Q: What does DFT-r2SCAN give for CuGe4Ir3La2 [P-4m2, tetragonal]?
A: The bulk resistivity times mean free path along the axis where the product is largest is 55.0 ×10⁻¹⁶ Ω m².

Q: What does r²SCAN+rVV10 give for Cl3GdLa [C2/m, monoclinic]?
A: The calculated min. direct gap is 0.49 eV.